Relaxed structures from a DFT study of Na on Zn's site at the threading screw (c-type) dislocation in ZnO (P63mc)

They can include metastable forms and reference structures, such as a clean host or a free molecule. Learned potentials proposed many of the starting structures, and made any amorphous part.

The defect in the dipole's cell (NaO336Zn335, net moment 1 μB), relaxed in r2SCAN:
672
Lattice="17.7143 -19.567 2.6031 20.9673 19.567 -2.603 0 0 10.4225" pbc="T T T"
O 27.656 12.119 -1.475
O 18.052 12.114 -1.405
O 16.476 14.889 -1.423
O 21.242 12.127 -1.26
O 24.453 12.13 -1.286
Zn 14.756 10.267 -1.084
O 19.627 14.96 -1.141
O 22.846 14.951 -1.082
Zn 16.39 7.496 -0.866
Zn 27.701 10.238 -0.901
Zn 16.382 13.008 -0.865
Zn 26.076 7.442 -0.777
Zn 18.003 10.246 -0.8
O 21.212 17.762 -0.797
Zn 19.606 7.444 -0.677
Zn 21.228 10.246 -0.676
Zn 24.464 10.247 -0.71
Zn 26.095 13.04 -0.69
Zn 24.468 4.642 -0.554
Zn 17.981 4.661 -0.59
Zn 22.845 7.444 -0.648
Zn 22.849 13.043 -0.582
Zn 19.61 13.052 -0.641
Zn 21.22 4.657 -0.493
Zn 17.965 15.826 -0.509
Zn 21.223 15.831 -0.375
Zn 19.608 1.884 -0.249
Zn 22.843 1.875 -0.246
O 35.608 1.857 -0.195
O 5.126 4.651 -0.095
Zn 1.873 0.896 0.13
Zn 5.116 0.89 0.116
O 8.301 4.781 0.091
Zn 14.577 -0.884 0.18
Zn 27.547 -0.866 0.186
Zn 8.316 0.848 0.202
Zn 37.299 0.887 0.196
O 9.764 2.136 0.182
O 32.24 1.781 0.33
O 34.044 4.63 0.294
Zn 34.027 0.805 0.395
O 9.991 7.47 0.413
Zn 16.336 -3.662 0.516
Zn 26.033 -3.676 0.509
Zn 6.73 3.667 0.512
O 11.595 10.277 0.547
O 11.452 -4.651 0.628
O 30.958 -4.636 0.63
O 11.645 4.659 0.603
Zn 30.762 -1.536 0.691
O 30.821 4.638 0.737
Zn 11.535 1.552 0.76
O 13.213 7.484 0.776
Zn 27.602 -6.575 0.913
Zn 29.138 -3.936 0.947
Zn 13.124 -3.586 0.862
Zn 9.828 3.934 0.931
Zn 8.283 6.589 0.857
O 29.247 7.44 0.932
O 14.81 10.298 0.898
Zn 32.506 3.645 1.041
O 8.284 -4.618 1.105
O 13.44 2.004 1.081
O 14.83 4.708 1.131
O 16.423 7.485 1.113
O 27.639 10.238 1.078
O 16.426 13.106 1.105
O 32.649 -1.94 1.224
O 9.959 -1.715 1.219
O 29.215 1.828 1.155
O 27.602 4.646 1.168
Zn 11.541 6.542 1.212
O 26.021 7.445 1.2
O 18.027 10.282 1.176
Zn 11.567 -6.501 1.257
Zn 30.865 -6.5 1.297
O 19.61 7.441 1.301
O 22.823 7.441 1.332
O 21.226 10.267 1.302
O 24.432 10.27 1.268
O 19.635 13.1 1.336
O 26.048 13.086 1.292
Zn 9.953 -9.328 1.401
O 5.105 -4.618 1.422
O 17.985 4.618 1.39
O 24.427 4.616 1.427
Zn 30.92 6.496 1.383
Zn 13.141 9.362 1.368
O 22.837 13.084 1.395
Zn 9.975 -3.691 1.522
O 21.206 4.619 1.487
Zn 14.737 12.175 1.517
O 18.024 15.921 1.462
Zn 8.354 -6.514 1.629
O 6.713 -1.813 1.597
O 26.059 1.805 1.606
Zn 29.287 3.747 1.611
Zn 14.751 6.602 1.645
Zn 29.307 9.308 1.556
O 21.233 15.89 1.601
Zn 32.474 -3.848 1.695
Zn 30.91 1.044 1.704
O 16.345 1.775 1.657
O 19.581 1.81 1.733
O 22.826 1.809 1.735
Zn 13.145 3.839 1.654
Zn 27.682 6.532 1.723
Zn 16.361 9.369 1.69
O 3.496 -1.811 1.766
O 35.661 -1.782 1.768
Zn 26.062 9.312 1.812
Zn 17.98 12.146 1.827
Zn 27.672 12.076 1.765
Zn 16.303 14.985 1.795
Zn 17.965 6.529 1.893
Zn 24.449 6.517 1.947
Zn 19.595 9.325 1.885
Zn 22.835 9.32 1.928
Zn 24.459 12.119 1.947
Zn 6.763 -3.744 2.022
Zn 16.328 3.73 1.987
Zn 26.075 3.728 2.035
Zn 21.209 6.524 2
Zn 21.217 12.121 1.972
O 17.905 -0.991 2.072
O 21.168 -0.978 2.052
O 24.406 -0.984 2.067
O 1.873 0.976 2.112
O 5.136 0.982 2.105
Zn 19.584 14.923 2.095
Zn 22.84 14.905 2.149
Zn 3.51 -3.738 2.193
O 14.547 -1.047 2.213
O 27.571 -0.992 2.158
Zn 27.709 0.945 2.233
O 8.36 1.015 2.203
O 37.289 0.981 2.176
Zn 19.575 3.737 2.165
Zn 22.826 3.731 2.175
Zn 8.261 -0.922 2.291
Zn 11.056 -0.631 2.27
Zn 14.627 0.962 2.283
O 19.563 -3.756 2.352
O 22.815 -3.758 2.361
O 30.587 -0.764 2.372
Zn 17.954 0.949 2.444
Zn 24.464 0.953 2.433
O 33.991 0.999 2.367
Zn 21.208 17.685 2.421
O 19.585 -14.922 2.467
O 21.195 -6.534 2.544
O 16.313 -3.756 2.495
O 26.07 -3.758 2.499
Zn 1.877 -0.957 2.52
Zn 5.124 -0.959 2.461
Zn 33.939 -1.048 2.519
Zn 37.288 -0.968 2.544
Zn 21.203 0.951 2.466
O 6.757 3.758 2.503
O 16.318 -14.931 2.586
O 21.207 -12.125 2.613
O 19.582 -9.333 2.644
O 17.958 -6.535 2.609
O 24.447 -6.539 2.632
O 17.961 -12.141 2.657
O 24.424 -12.075 2.723
O 22.815 -9.311 2.667
O 11.545 1.129 2.704
O 16.349 -9.349 2.771
O 26.072 -9.323 2.849
O 14.723 -6.579 2.823
Zn 16.278 -1.807 2.844
Zn 19.544 -1.832 2.782
Zn 22.785 -1.833 2.79
Zn 3.503 1.822 2.832
O 8.354 6.577 2.834
O 14.72 -12.132 2.854
O 27.681 -6.532 2.889
O 13.075 -3.8 2.85
O 29.298 -3.767 2.889
Zn 25.985 -1.825 2.905
Zn 6.723 1.828 2.928
O 9.953 3.858 2.883
Zn 21.212 -15.892 3.016
O 13.106 -9.331 3.04
Zn 21.187 -4.628 3.046
Zn 35.691 1.773 3.018
O 32.479 3.777 3.022
Zn 17.978 -15.893 3.057
Zn 17.964 -4.626 3.114
Zn 24.418 -4.629 3.116
Zn 29.119 -1.803 3.132
Zn 5.107 4.634 3.125
Zn 19.599 -13.09 3.205
Zn 22.814 -13.083 3.24
O 11.483 -12.131 3.167
Zn 19.591 -7.448 3.226
Zn 22.803 -7.429 3.244
O 11.495 -6.516 3.237
Zn 9.82 1.93 3.229
O 11.604 6.509 3.195
Zn 14.754 -15.926 3.263
Zn 16.375 -13.098 3.325
Zn 17.994 -10.282 3.317
Zn 21.203 -10.265 3.269
O 30.915 -6.47 3.279
Zn 14.771 -4.677 3.319
O 13.211 9.313 3.348
Zn 24.404 -10.223 3.38
O 9.891 -9.322 3.381
Zn 16.391 -7.468 3.357
Zn 26.017 -7.438 3.42
Zn 27.609 -4.629 3.406
Zn 13.186 -1.936 3.41
Zn 8.258 4.694 3.397
O 30.857 6.482 3.365
Zn 14.774 -10.27 3.511
O 9.771 -3.84 3.492
Zn 32.67 1.896 3.54
Zn 34.174 4.658 3.482
O 29.252 9.295 3.536
O 14.821 12.138 3.497
Zn 13.158 -13.083 3.589
Zn 27.646 -10.224 3.631
O 8.258 -6.553 3.61
O 32.519 -3.668 3.606
O 13.142 3.596 3.623
O 29.178 3.766 3.595
O 14.788 6.471 3.62
Zn 9.931 7.468 3.631
Zn 13.17 -7.459 3.661
Zn 29.248 -7.408 3.728
O 30.838 1.252 3.683
O 27.622 6.518 3.702
O 16.409 9.303 3.668
O 27.639 12.098 3.743
Zn 11.559 -10.272 3.821
Zn 11.547 -4.629 3.826
O 26.031 9.309 3.79
Zn 11.549 10.292 3.78
O 18.034 12.123 3.803
O 16.451 14.973 3.778
Zn 30.842 -4.582 3.891
Zn 11.479 4.658 3.857
O 17.997 6.472 3.871
O 24.425 6.475 3.927
O 19.623 9.295 3.863
O 22.834 9.302 3.907
O 24.45 12.136 3.926
Zn 9.956 -7.463 4.028
O 6.688 -3.65 4.012
O 11.344 -1.371 3.979
O 16.368 3.652 3.965
O 26.023 3.651 4.02
Zn 30.929 4.6 3.957
O 21.215 6.482 3.978
Zn 13.126 7.465 4.023
O 21.238 12.124 3.952
O 19.586 3.679 4.143
Zn 14.751 10.278 4.127
O 19.637 14.947 4.078
O 22.857 14.95 4.13
O 3.477 -3.677 4.173
O 27.588 0.804 4.241
O 22.808 3.675 4.154
Zn 29.309 7.428 4.151
O 8.182 -0.791 4.271
O 14.613 0.841 4.282
Zn 12.779 1.738 4.343
Zn 29.136 1.947 4.302
Zn 14.689 4.626 4.324
Zn 16.348 7.451 4.34
Zn 27.691 10.219 4.32
Zn 16.369 13.076 4.292
Zn 8.28 -4.768 4.389
Zn 9.558 -2.144 4.359
O 5.066 -0.879 4.44
O 17.933 0.892 4.42
O 21.185 0.895 4.445
O 24.416 0.88 4.415
Zn 27.647 4.695 4.414
Zn 26.052 7.456 4.439
Zn 17.979 10.25 4.398
O 21.257 17.757 4.405
Na 31.791 -1.523 4.493
O 1.862 -0.891 4.498
O 37.315 -0.886 4.516
O 34.07 -0.797 4.454
Zn 19.582 7.442 4.529
Zn 21.215 10.242 4.534
Zn 24.452 10.254 4.502
Zn 26.09 13.048 4.523
Zn 5.112 -4.659 4.648
Zn 17.935 4.648 4.623
Zn 22.828 7.445 4.564
Zn 19.602 13.04 4.568
Zn 22.844 13.043 4.629
Zn 24.442 4.645 4.657
Zn 21.195 4.655 4.716
Zn 17.983 15.832 4.68
O 16.341 -1.877 4.832
O 19.581 -1.877 4.764
O 22.835 -1.88 4.771
O 3.52 1.871 4.813
Zn 16.241 1.863 4.787
Zn 21.234 15.829 4.828
Zn 6.682 -1.874 4.921
O 26.115 -1.871 4.89
Zn 35.614 -1.857 4.914
O 6.818 1.864 4.912
Zn 26.063 1.854 4.864
O 17.97 -15.823 5.035
O 21.221 -15.82 4.997
O 21.21 -4.653 5.026
Zn 3.478 -1.884 5.001
Zn 19.552 1.879 4.952
Zn 22.812 1.873 4.961
O 35.666 1.878 5.006
O 17.957 -4.653 5.093
O 24.478 -4.651 5.1
O 29.441 -1.86 5.073
O 5.153 4.642 5.108
O 14.726 -15.841 5.238
O 19.6 -13.043 5.184
O 22.839 -13.028 5.221
O 21.217 -10.239 5.248
O 19.591 -7.448 5.205
O 22.84 -7.432 5.223
O 10.143 1.889 5.159
O 16.352 -13.049 5.304
O 17.985 -10.265 5.295
O 16.378 -7.493 5.335
O 14.785 -4.778 5.299
Zn 17.969 -0.886 5.294
Zn 21.206 -0.897 5.281
Zn 24.455 -0.892 5.302
Zn 1.89 0.895 5.341
Zn 5.153 0.891 5.332
O 24.456 -10.217 5.357
O 26.095 -7.438 5.397
O 27.753 -4.638 5.377
O 13.324 -2.129 5.385
Zn 27.79 -0.91 5.356
Zn 14.774 -0.842 5.398
Zn 8.494 0.889 5.409
Zn 37.321 0.877 5.405
O 8.408 4.657 5.366
Zn 17.968 -17.75 5.472
O 14.734 -10.245 5.49
O 32.578 2.055 5.525
O 34.126 4.736 5.466
O 13.123 -13.021 5.565
O 27.712 -10.231 5.61
O 13.101 -7.467 5.644
Zn 19.593 -3.677 5.585
Zn 22.831 -3.684 5.587
Zn 34.115 0.79 5.591
O 10.004 7.454 5.61
Zn 19.604 -14.946 5.699
O 29.353 -7.426 5.71
Zn 16.36 -3.662 5.706
Zn 26.071 -3.672 5.73
Zn 6.748 3.664 5.743
Zn 16.384 -14.954 5.817
Zn 21.209 -12.118 5.845
O 11.499 -10.272 5.802
Zn 17.992 -6.482 5.834
Zn 21.208 -6.479 5.778
O 11.446 -4.652 5.824
O 11.633 4.654 5.829
O 11.599 10.256 5.759
Zn 18 -12.142 5.889
Zn 19.602 -9.302 5.876
Zn 22.812 -9.283 5.904
Zn 24.44 -6.475 5.868
O 31.01 -4.577 5.888
Zn 24.404 -12.086 5.969
Zn 16.405 -9.338 6.006
O 9.882 -7.472 6.011
Zn 11.554 -1.536 5.969
O 30.832 4.617 5.962
O 13.201 7.455 5.999
Zn 14.795 -12.12 6.078
Zn 26.044 -9.29 6.078
Zn 14.811 -6.58 6.075
Zn 27.671 -6.47 6.103
Zn 13.264 -3.923 6.14
Zn 29.307 -3.552 6.051
Zn 9.96 3.596 6.074
Zn 8.336 6.503 6.051
O 29.242 7.455 6.135
O 14.81 10.264 6.106
Zn 13.167 -9.334 6.269
O 9.649 -1.997 6.302
Zn 30.916 1.62 6.256
O 29.055 1.941 6.305
Zn 32.637 3.867 6.33
O 14.807 4.623 6.297
O 16.407 7.447 6.316
O 27.654 10.278 6.299
O 16.467 12.998 6.272
Zn 11.566 -12.143 6.403
Zn 11.556 -6.529 6.441
O 8.264 -4.699 6.364
O 13.132 1.723 6.412
O 27.584 4.686 6.395
Zn 11.525 6.51 6.449
O 26.018 7.47 6.417
O 18.036 10.233 6.376
Zn 30.872 -6.433 6.517
O 19.616 7.427 6.508
O 22.828 7.441 6.543
O 21.234 10.262 6.513
O 24.437 10.282 6.48
O 19.644 13.084 6.549
O 26.065 13.102 6.503
Zn 9.956 -9.342 6.611
O 5.108 -4.61 6.628
O 17.986 4.62 6.606
O 24.431 4.612 6.638
Zn 30.912 6.511 6.569
Zn 13.141 9.334 6.577
O 22.849 13.088 6.607
O 32.611 -1.643 6.749
Zn 13.115 3.702 6.717
O 21.212 4.616 6.697
Zn 14.752 12.137 6.715
O 18.058 15.918 6.673
Zn 32.498 -3.611 6.798
O 16.374 1.817 6.784
Zn 14.739 6.523 6.818
Zn 29.313 9.323 6.767
O 21.259 15.894 6.808
Zn 8.343 -6.588 6.879
Zn 9.95 -3.826 6.879
O 6.748 -1.768 6.893
O 35.782 -1.796 6.918
O 19.591 1.813 6.935
O 22.835 1.804 6.945
O 26.081 1.767 6.854
Zn 29.248 3.821 6.892
Zn 27.676 6.571 6.949
Zn 16.361 9.331 6.89
O 3.516 -1.806 6.983
Zn 26.075 9.342 7.026
Zn 18.02 12.077 7.04
Zn 16.475 14.782 7.034
Zn 17.966 6.53 7.102
Zn 19.612 9.306 7.097
Zn 22.846 9.32 7.139
Zn 6.765 -3.721 7.222
Zn 16.328 3.749 7.209
Zn 26.073 3.71 7.236
Zn 21.216 6.519 7.21
Zn 24.455 6.516 7.157
Zn 21.236 12.115 7.184
Zn 24.478 12.132 7.157
O 17.948 -0.98 7.282
O 21.208 -0.978 7.264
O 24.475 -0.994 7.285
O 1.891 0.981 7.325
O 5.167 0.995 7.317
Zn 19.631 14.906 7.302
Zn 3.517 -3.734 7.41
O 27.835 -1.081 7.402
O 14.73 -1.006 7.398
O 37.302 0.989 7.396
O 8.529 1.05 7.443
Zn 19.58 3.738 7.369
Zn 22.83 3.728 7.387
Zn 22.87 14.91 7.36
O 17.963 -17.695 7.454
Zn 8.47 -0.958 7.513
Zn 12.024 0.655 7.47
Zn 14.825 0.932 7.485
Zn 27.747 0.904 7.468
O 19.585 -3.751 7.565
O 22.836 -3.762 7.567
Zn 17.965 0.962 7.639
O 34.031 1.045 7.608
Zn 21.269 17.681 7.646
O 19.602 -14.922 7.679
O 16.335 -3.754 7.697
O 26.088 -3.775 7.709
Zn 1.905 -0.951 7.735
Zn 37.366 -0.958 7.749
Zn 5.143 -0.945 7.688
Zn 34.245 -0.922 7.663
Zn 31.461 -0.56 7.681
Zn 24.461 0.944 7.654
Zn 21.208 0.952 7.675
O 6.769 3.756 7.722
O 16.348 -14.915 7.797
O 21.224 -12.132 7.824
O 17.971 -6.536 7.816
O 21.208 -6.537 7.756
O 24.454 -6.541 7.846
O 17.978 -12.134 7.868
O 24.463 -12.125 7.944
O 19.594 -9.333 7.855
O 22.832 -9.328 7.881
O 11.549 -1.11 7.907
O 16.366 -9.335 7.983
O 29.332 -3.819 8.048
Zn 19.583 -1.826 7.997
Zn 22.832 -1.836 7.993
Zn 26.093 -1.83 8.047
Zn 3.527 1.83 8.037
O 8.364 6.577 8.027
O 14.753 -12.09 8.057
O 26.075 -9.343 8.054
O 14.744 -6.567 8.052
O 27.691 -6.579 8.078
O 13.14 -3.848 8.092
Zn 16.366 -1.822 8.117
Zn 6.801 1.81 8.077
O 10.011 3.805 8.062
Zn 21.229 -15.891 8.226
O 13.11 -9.32 8.25
O 30.85 1.146 8.188
Zn 35.723 1.823 8.241
Zn 17.994 -15.893 8.267
Zn 17.988 -4.629 8.314
Zn 21.208 -4.63 8.256
Zn 24.434 -4.63 8.339
O 32.492 3.772 8.298
Zn 5.12 4.623 8.348
Zn 19.61 -13.091 8.418
O 11.491 -12.116 8.387
Zn 19.602 -7.449 8.436
O 11.494 -6.497 8.424
Zn 13.27 -1.916 8.424
O 11.601 6.518 8.43
Zn 14.777 -15.906 8.452
Zn 16.388 -13.085 8.536
Zn 22.828 -13.093 8.454
Zn 18.005 -10.279 8.532
Zn 21.212 -10.27 8.481
Zn 22.815 -7.441 8.454
O 30.929 -6.5 8.5
Zn 27.639 -4.675 8.548
Zn 8.316 4.681 8.534
Zn 24.421 -10.261 8.585
O 9.892 -9.297 8.592
Zn 16.412 -7.463 8.584
Zn 26.023 -7.457 8.618
Zn 14.837 -4.679 8.605
Zn 29.179 -1.966 8.591
Zn 9.894 1.944 8.628
O 30.851 6.488 8.55
O 13.21 9.322 8.558
Zn 14.787 -10.239 8.728
O 13.319 3.844 8.687
Zn 34.199 4.66 8.746
O 29.255 9.294 8.746
O 14.832 12.126 8.701
Zn 13.199 -13.008 8.813
Zn 27.647 -10.245 8.836
O 32.683 -3.863 8.785
O 9.956 -3.581 8.848
Zn 32.594 1.876 8.753
O 14.838 6.556 8.799
Zn 13.17 -7.445 8.861
Zn 29.254 -7.427 8.938
O 8.31 -6.459 8.854
O 29.245 3.644 8.861
O 27.648 6.48 8.925
Zn 9.924 7.459 8.852
O 16.429 9.332 8.871
Zn 11.559 -10.252 9.035
Zn 11.544 4.636 9.028
O 26.046 9.302 9.002
Zn 11.538 10.266 8.99
Zn 11.618 -4.64 9.078
Zn 30.879 -4.603 9.052
O 18.016 6.483 9.084
O 24.44 6.472 9.136
O 19.638 9.293 9.076
O 22.842 9.301 9.118
O 6.727 -3.644 9.201
O 31.049 -1.511 9.237
O 11.739 1.38 9.187
O 26.043 3.647 9.216
O 16.404 3.653 9.199
Zn 30.932 4.633 9.183
O 21.231 6.481 9.188
Zn 13.141 7.47 9.216
Zn 9.974 -7.442 9.26
O 19.615 3.678 9.349
O 3.509 -3.675 9.389
O 22.83 3.674 9.365
Zn 29.316 7.432 9.375
O 8.487 -0.837 9.513
O 14.898 0.795 9.466
O 27.698 0.803 9.471
Zn 6.748 -7.433 9.574
Zn 8.411 -4.609 9.555
Zn 10.333 -1.723 9.572
O 34.243 -0.819 9.648
O 18.017 0.88 9.619
O 24.451 0.882 9.632
Zn 29.417 1.795 9.572
Zn 13.526 2.152 9.56
Zn 27.697 4.637 9.617
Zn 14.813 4.774 9.579
Zn 32.887 -2.197 9.695
O 1.912 -0.894 9.714
O 5.162 -0.888 9.665
O 37.378 -0.88 9.729
O 21.221 0.891 9.654
Zn 5.161 -4.639 9.861
Zn 6.859 -1.853 10.022
O 19.538 -1.878 9.978
O 22.785 -1.889 9.972
O 26 -1.907 10.027
O 3.495 1.874 10.019
Zn 26.119 1.856 10.042
O 16.25 -1.864 10.102
O 6.742 1.879 10.066
Zn 16.404 1.878 10.106
O 17.976 -15.815 10.248
O 21.228 -15.814 10.205
O 21.181 -4.655 10.236
Zn 3.547 -1.878 10.206
Zn 35.783 -1.903 10.224
O 24.435 -4.664 10.318
O 17.921 -4.649 10.298
O 14.73 -15.811 10.438
O 19.594 -13.036 10.396
O 22.833 -13.04 10.433
O 19.568 -7.444 10.416
O 22.814 -7.442 10.432
O 12.923 -1.887 10.356
O 16.349 -13.036 10.516
O 17.965 -10.247 10.509
O 21.203 -10.242 10.459
O 27.614 -4.784 10.531
Zn 17.918 -0.889 10.511
Zn 21.169 -0.9 10.492
Zn 24.392 -0.898 10.506
O 24.434 -10.24 10.561
O 26.04 -7.493 10.597
O 16.332 -7.45 10.56
O 14.671 -4.656 10.575
O 28.992 -2.159 10.56
Zn 17.988 -17.74 10.681
O 14.724 -10.239 10.706
O 13.122 -13.03 10.79
O 27.699 -10.243 10.82
O 13.083 -7.457 10.841
Zn 19.566 -3.68 10.794
Zn 22.801 -3.685 10.802
Zn 19.612 -14.94 10.91
O 29.322 -7.449 10.925
Zn 16.394 -14.939 11.026
O 11.495 -10.264 11.013
Zn 21.191 -6.481 10.987
Zn 17.997 -12.127 11.1
Zn 21.209 -12.121 11.056
Zn 19.593 -9.299 11.088
Zn 22.802 -9.291 11.111
Zn 17.974 -6.475 11.053
Zn 24.416 -6.487 11.073
Zn 24.407 -12.11 11.168
Zn 16.385 -9.306 11.218
O 9.891 -7.455 11.236
Zn 14.793 -12.112 11.299
Zn 26.018 -9.332 11.292
Zn 14.753 -6.496 11.27
Zn 13.161 -9.314 11.482
Zn 11.558 -12.135 11.609
O 17.945 -17.695 12.663
